First-principles data

LiTaS3 [R3c, no. 161] | r²SCAN+D3(BJ)-ATM | lowest optical phonon at the zone centre (negative if imaginary) 55.22 cm⁻¹
cuprous nitride [Pm-3m, no. 221], +1.6% biaxial strain in the (110) plane | HISS | calculated band gap 1.21 eV [expt.: unstrained Cu3N (Pm-3m): band gap 1.75 eV]
Bi2OS2 [P4/nmm, no. 129], +4.5% shear strain between [001] and [100] | DFT-LDA | energy relative to the unstrained cell 2.401 meV/atom | shear stress 0.795 GPa
diiron silicide [P-3m1, no. 164] | GGA-PBEsol (remark: without LO-TO splitting) | highest zone-center phonon frequency 373 cm⁻¹
Ba2Al4Si3As [P-4m2, no. 115] | PET-MAD-S 1.6 (machine-learned potential) | lowest optical phonon at the zone centre (negative if imaginary) 65.82 cm⁻¹
Ti3C [R-3c] | SevenNet-0 (machine-learned potential) | volume 14.3 Å³ per atom
η-AuSn4 [Ccce, no. 68], -3% uniaxial strain along [100] | r2SCAN meta-GGA (remark: doubtful) | energy relative to the unstrained cell 5.792 meV/atom
BaSrAlTaO6 [F-43m, no. 216] | PET-OMat-S (machine-learned potential) | bulk modulus 164 GPa
potassium cyanide [Pmmn, no. 59] | r2SCAN meta-GGA | lowest optical phonon at the zone centre (negative if imaginary) 57.37 cm⁻¹ | mean electronic relative permittivity 2.026 | long-wavelength refractive index (mean over directions) 1.423 [expt.: KCN (Fm-3m): refractive index 1.41 (single crystal, at 589 nm, 298 K)]
Ca2SiGeO6 [Fm-3m, no. 225] | MACE-MPA-0 (machine-learned potential) | lowest optical phonon at the zone centre (negative if imaginary) -182.4 cm⁻¹
Y3AuAg2 [P-3m1, no. 164] | PET-OMAD-S (machine-learned potential) | elastic constant C44 26.86 GPa | Poisson's ratio (Hill average) 0.326 | longitudinal speed of sound in a polycrystal 3.720 km/s | transverse speed of sound in a polycrystal 1.890 km/s | elastic Debye temperature 222.8 K
Ca3SnSe4 [P4/mmm] | HSE06 hybrid DFT | calculated smallest direct gap 0.728 eV
magnesium metasilicate [Cmcm, no. 63], on the lattice of MgGeO3 | DFT-LDA | calculated band gap 3.76 eV [expt.: unstrained MgSiO3 (enstatite, Pbca): band gap 8.8 eV (300 K, normal-incidence specular reflectance)]
Ta8MnMo [P-1], at 2.5 GPa | MACE-MPA-0 (machine-learned potential) (remark: without LO-TO splitting) | highest zone-center phonon frequency 235 cm⁻¹
Cu3TaSSe3 [R3m] | DFT-LDA | calculated smallest direct gap 2.061 eV
hexagonal-diamond germanium [P63/mmc, no. 194], +2.4% biaxial strain in the (11-20) plane, other dimensions held | rSCAN | calculated band gap 0.00 eV
Ag3PdNi [P2/m, no. 10], at 16 GPa | GGA-PBEsol | calculated band gap 0.00 eV
InAl2PAs2 [Immm], on the lattice of GaAl2PAs2 | GGA-PBEsol | density of states within about 0.2 eV of the Fermi level 0.348 states/eV per atom
SnSi3 [P-3m1], +3% uniaxial strain along [0001] | r2SCAN meta-GGA | lowest optical phonon at the zone centre (negative if imaginary) 52.53 cm⁻¹ | mean lattice thermal conductivity at 300 K 51.49 W/(m K) | lattice thermal conductivity across the c axis at 300 K 60.67 W/(m K) | lattice thermal conductivity along the c axis at 300 K 33.14 W/(m K) | mean lattice thermal conductivity at 300 K with a single isotope of each element 59.64 W/(m K)
Ca2AgCd [P4/mmm], on the lattice of Ca2AgIn | GGA-PBEsol | resistivity from phonons at 300 K (in the basal plane) 12.67 μΩ cm | resistivity from phonons at 300 K (along c) 13.06 μΩ cm | electron-phonon coupling constant λ 0.358 | electrons' mean free path at 300 K 8.424 nm
Cd2AgGaTe4 [I-42m, no. 121] | r2SCAN meta-GGA | mean electron effective mass 0.08 electron masses
CsNa2CuO2 [I4/mmm, no. 139] | GGA-PBEsol (remark: doubtful) | hole mass (harmonic mean over directions) 2.582 m_e
GaAlBP3 [C2221] | GGA-PBEsol | static dielectric constant 12.2
HfZrC [P3m1, no. 156] | GGA-PBEsol | formation energy -0.66 eV per atom
GeSiC2 [P-4m2], +1% biaxial strain in the (001) plane | r2SCAN meta-GGA | energy relative to the unstrained cell 2.787 meV/atom | mean in-plane stress, positive in tension 4.069 GPa
ordered Ba2Zn0.5Cd0.5 [Cmmm, no. 65], -1.5% biaxial strain in the (001) plane | GGA-PBEsol | volume 41.1 Å³ per atom
SnSTe [C2/m] | r²SCAN+rVV10 | density of states within about 0.2 eV of the Fermi level 0.162 states/eV per atom
SrMgO2 [R-3m, no. 166] | PET-OMat-S (machine-learned potential) | mean lattice thermal conductivity at 300 K 3.683 W/(m K) | lattice thermal conductivity across the c axis at 300 K 3.310 W/(m K) | lattice thermal conductivity along the c axis at 300 K 4.428 W/(m K) | mean lattice thermal conductivity at 300 K with a single isotope of each element 3.692 W/(m K)
CaRhNiGe2 [I-4m2, no. 119] | SevenNet-l3i5 (machine-learned potential) | elastic constant C44 32.50 GPa | Poisson's ratio (Hill average) 0.345 | longitudinal speed of sound in a polycrystal 4.389 km/s | transverse speed of sound in a polycrystal 2.135 km/s | elastic Debye temperature 274.0 K
Ba2ZrFeO6 [Fm-3m, no. 225] | GGA-PBEsol (remark: doubtful; without LO-TO splitting) | highest zone-center phonon frequency 738 cm⁻¹
TiNbSb [I4/mmm, no. 139] | r2SCAN meta-GGA | lowest optical phonon at the zone centre (negative if imaginary) 96.05 cm⁻¹
HfVAl [P4/nmm, no. 129], on the lattice of HfVGa | HSE06 hybrid DFT | calculated band gap 0.00 eV